DFT results

When RbVCl$_3$ (rubidium vanadium chloride) (P6$_3$/mmc, no. 194) is calculated with PBEsol (remark: not the ground state; without LO-TO splitting), the highest optical phonon frequency at Γ is 335 cm⁻¹.
When BrCl$_5$GeKTl (Imm2, no. 44) is calculated with r2SCAN (remark: without LO-TO splitting), the highest optical phonon frequency at Γ is 306 cm⁻¹.
When AgTl2AlF6 (Fm-3m) is calculated with SevenNet-l3i5 (machine-learned potential) (remark: without LO-TO splitting), the highest optical phonon frequency at Γ is 524 cm⁻¹.
When Rb2MgSiS4 (I-42m) is calculated with BLYP (remark: without LO-TO splitting), the highest optical phonon frequency at Γ is 471 cm⁻¹.
We ran SevenNet-l3i5 (machine-learned potential) on kesterite-type Cu$_2$GeTe$_4$Zn ([100] axis strained uniaxially by +1%) (remark: without LO-TO splitting) and found that its highest optical phonon frequency at Γ is 209 cm⁻¹.
We ran PBEsol on intermetallic NbPd (P4/mmm, no. 123) (remark: without LO-TO splitting) and found that its highest optical phonon frequency at Γ is 206 cm⁻¹.
We ran r2SCAN on Fe$_2$MgPSi (I4mm, no. 107) (lattice fixed to that of CdFe$_2$SiP) (remark: without LO-TO splitting) and found that its highest optical phonon frequency at Γ is 444 cm⁻¹.
We ran PBEsol on Mg2SnS3O (Cm) (+1.8% shear strain between [001] and [010]) (remark: without LO-TO splitting) and found that its highest optical phonon frequency at Γ is 558 cm⁻¹.
When intermetallic ZnPd$_2$In (P4/mmm, no. 123) is calculated with SevenNet-0 (machine-learned potential) (remark: without LO-TO splitting), the highest optical phonon frequency at Γ is 173 cm⁻¹.
We ran HSE06 on KPd$_2$P$_2$ (potassium palladium phosphide) (I4/mmm, no. 139) (remark: without LO-TO splitting) and found that its highest optical phonon frequency at Γ is 291 cm⁻¹.
When La2Y2PSbBi2 (P2/m) (-1.2% biaxial strain in the (100) plane) is calculated with PET-MAD-S 1.6 (machine-learned potential) (remark: without LO-TO splitting), the highest optical phonon frequency at Γ is 221 cm⁻¹.
When Sc$_2$Ga$_2$AlN$_5$ (scandium gallium aluminum nitride) (R3m, no. 160) is calculated with r²SCAN+D3(BJ) (remark: without LO-TO splitting), the highest optical phonon frequency at Γ is 740 cm⁻¹.